Formula, Symmetry, System, Theory, Remark, Result
indium phosphide (InP), -, "Cd dopant on an In site (Cd_{In}), charge -1, atom: In with 4 P at 2.53 to 2.57 Å, 4.2 Å from the defect", r²SCAN, -, net Bader charge on In in the ground state 0.82 e; defect-induced change in the Bader charge on indium 0.00 e
one In adatom on freestanding perfect 1H-MoS2 monolayer with the in-plane lattice expanded by 6% biaxially, -, relaxed adsorption geometry, r²SCAN+rVV10, -, q_Bader(In) 0.73 e; d_min(In–S) 2.89 Å; d_min(In–Mo) 3.60 Å
bixbyite In2O3, Ia-3, "Mo on In's site next to N on O's site, charge +2, on the In site with 6 O at 2.13 to 2.23 Å", r²SCAN, -, Bader partial charge q on one indium atom lying 4.3 Å from the defect center 1.93 e
NbB2, P6/mmm, "added In atom, having taken the site of one B, which it pushed off", r²SCAN, -, "In Bader charge 0.02 e; In site moment, m(In) 0 μ_B; relaxation volume 29.4 Å^3; d_min(In-B) 2.09 Å; d_min(In-Nb) 2.65 Å"
NbSi2, P6222, "In migration by the vacancy mechanism, on Si's site, paired with a vacancy of Si", r²SCAN, -, Bader charge of In in the lowest-energy configuration 0.04 e; local magnetic moment on In in the most stable configuration 0 μ_B; relaxation volume in the lowest-energy state 7.7 Å^3; closest In-Nb contact in the lowest-energy structure 2.69 Å; closest In-Si contact in the lowest-energy structure 2.71 Å
iridium oxide (IrO2), #136, In interstitial (In_{i}), r²SCAN, -, "In Bader charge 1.85 e; In site moment, m(In) 0 μ_B; relaxation volume 16.7 Å^3; d_min(In-O) 2.05 Å; d_min(In-Ir) 2.49 Å"
baddeleyite-type HfO2, -, "complex formed by a Sn dopant on a Hf site and an In dopant on a Hf site (Sn_{Hf}–In_{Hf}), charge -1, atom: In with 7 O at 2.10 to 2.39 Å, part of the defect", r²SCAN, -, net Bader charge on In in the ground state 2.01 e
cadmium telluride (CdTe), -, "complex formed by a Te vacancy defect and an In dopant on a Cd site (Vac_{Te}–In_{Cd}), charge +1, atom: In with 3 Te at 3.11 Å, part of the defect", r²SCAN, -, net Bader charge on In in the ground state 0.43 e
pristine tungsten (110) substrate, -, "In atom (bonded to 4 W of the surface) of reacted InCl3 (split into In (on W) and 3 × Cl (on W)), adsorbed at an areal density of 0.88/nm²", r²SCAN on r²SCAN+rVV10 geometries, other products may be lower, "net Bader charge of the indium atom in the ground state 0.11 e; Bader atomic charge q(In) in the core-hole final state, hole charge counted 0.03 e; Bader electron gain ΔN of the adsorbate in response to core ionization (overestimates the transferred charge) 1.06"
In interstitial in a-TiO2, -, "q = +3, ensemble mean over amorphous models, lowest-energy site in each", r²SCAN, a learned potential made the glass, q_Bader(In) 2.01 e; net spin moment 0.0 μ_B
Pd2Si, P-62m, In migration by the interstitial mechanism, r²SCAN, -, "QB(In, TS) from Bader charge analysis 0.73 e; m_In at the TS 0 μ_B; saddle-point relaxation volume 31.5 Å^3; minimum In-Pd distance at the transition state 2.59 Å; minimum In-Si distance at the transition state 2.81 Å"
In interstitial in a-W39Si23N38, -, "atom relaxed after insertion at the largest voids, unweighted mean over sites", r²SCAN, a learned potential made the glass, "Bader partial charge of indium at rest, not at the saddle point 0.84 e; In Bader volume at the local minimum 17.1 Å^3; local magnetic moment of In in the relaxed position 0 μ_B; d_min(In–X) at rest, X = any neighbouring atom 2.21 Å"
(101) surface of α-cristobalite SiO2 bearing 2.4 trimethylsiloxy and 2.4 OH groups per square nanometer, -, "In atom (bonded to 3 Cl, and to O of the surface) of intact adsorbed InCl3, adsorbed at an areal density of 0.61/nm²", r²SCAN on r²SCAN+rVV10 geometries, one of several forms of this termination, "net Bader charge of the indium atom in the ground state 1.67 e; Bader atomic charge q(In) in the core-hole final state, hole charge counted 2.06 e; Bader electron gain ΔN of the adsorbate in response to core ionization (overestimates the transferred charge) 0.16"
substitutional indium on an tantalum site in a-Ru37Ta37N26, -, avg. over sites, r²SCAN, a learned potential made the glass, "q_Bader(In) 0.82 e; Bader volume of In 15.2 Å^3; magnetic moment of the indium atom, m(In) 0 μ_B; separation of the indium atom from its closest neighbor 2.31 Å"